Compound, Symmetry, Case, Theory, Result
Al2GaN3, C222, (100) in-plane biaxial strain of +2%, PET-OMat-S (machine-learned potential), total energy per atom referenced to zero strain 7.603 meV/atom; average of the two in-plane principal stresses (tension taken as positive) 5.337 GPa
HfPbO2S, P4/mmm, external pressure of 5 GPa, PET-OMAD-S (machine-learned potential), V/N 16.4 Å^3/atom
La4Zr3O12, R-3, +0.5% biaxial strain in the (0001) plane, PBEsol, conduction-band effective mass 1.75 m_0
ReMoS3Se, Pm, -, PBE+D3(BJ), density of states within about 0.4 eV of the Fermi energy 0.412 states/eV per atom